Calculated properties

gas-phase dissociative ionization e⁻ + SbCl3(NHMe2) → SbCl3 + HNMe2⁺ + 2 e⁻; B2GP-PLYP-D3(BJ)//ωB97X-D3(BJ) (remark: not checked against measurements); thermochemical reaction threshold ΔE(0 K): 8.82 eV
the gas-phase ion-pair formation e⁻ + TiCp(OMe) → TiCp⁺ + OCH3⁻ + e⁻; CCSD(T)//ωB97X-D3(BJ) (remark: not checked against measurements); thermochemical reaction threshold ΔE(0 K): 9.23 eV
gas-phase dissociative electron attachment e⁻ + SeMe(NiPr2) → SeMe + NiPr2⁻; B2GP-PLYP-D3(BJ)//ωB97X-D3(BJ) (remark: not checked against measurements); thermochemical reaction threshold ΔE(0 K): 1.23 eV
the gas-phase dissociative electron attachment e⁻ + PMe2(OiPr) → PMe(OiPr) + CH3⁻; PBE0-D3(BJ)//ωB97X-D3(BJ) (remark: not checked against measurements); thermochemical reaction threshold ΔE(0 K): 2.99 eV
the gas-phase dissociative ionization e⁻ + Pt(CO)3(PMe3) → Pt(CO)2(PMe3) + CO⁺ + 2 e⁻; B2GP-PLYP-D3(BJ)//ωB97X-D3(BJ) (remark: not checked against measurements); thermochemical reaction threshold ΔE(0 K): 14.91 eV
dissociative electron attachment to gas-phase MoF₅(SH) yielding MoF₄(SH)⁻ + F; CCSD(T)//ωB97X-D3(BJ) (remark: not checked against measurements; some of this molecule's thresholds have a large triples correction); thermochemical reaction threshold ΔE(0 K): 0.07 eV
gas-phase ion-pair formation e⁻ + Mg(OH)(dmap) → Mg(dmap)⁺ + OH⁻ + e⁻, dmap: 1-dimethylamino-2-propoxo; ωB97M-V//ωB97X-D3(BJ) (remark: not checked against measurements); thermochemical reaction threshold ΔE(0 K): 9.02 eV
gas-phase dissociative ionization e⁻ + ZrF3(NMe2) → ZrF3⁺ + NMe2 + 2 e⁻; CCSD(T)//ωB97X-D3(BJ) (remark: not checked against measurements); thermochemical reaction threshold ΔE(0 K): 11.90 eV
gas-phase ion-pair formation e⁻ + Sc(NEtMe)2(OH) → Sc(NEtMe)2⁺ (rearranged) + OH⁻ + e⁻; r²SCAN-D4//ωB97X-D3(BJ) (remark: not checked against measurements); thermochemical reaction threshold ΔE(0 K): 8.57 eV
gas-phase dissociative electron attachment e⁻ + MgCp(iPr) → Mg(iPr)⁻ + Cp; r²SCAN-D4//ωB97X-D3(BJ) (remark: not checked against measurements); thermochemical reaction threshold ΔE(0 K): 2.61 eV
gas-phase dissociative ionization e⁻ + InMe(SMe) → InMe + SMe⁺ (rearranged) + 2 e⁻; r²SCAN-D4//ωB97X-D3(BJ) (remark: not checked against measurements); thermochemical reaction threshold ΔE(0 K): 9.68 eV
electron-impact ion-pair formation from gas-phase LaCl₃(CO) producing LaCl₃⁻ and CO⁺; PBE0-D3(BJ)//ωB97X-D3(BJ) (remark: not checked against measurements); thermochemical reaction threshold ΔE(0 K): 13.00 eV